Within DFT (PBEsol), the (010) surface of CaPdNiAl5 (Imm2) (10.9 Å film) is found to have a density of states within about 0.2 eV of the Fermi level of 0.453 states/eV per atom.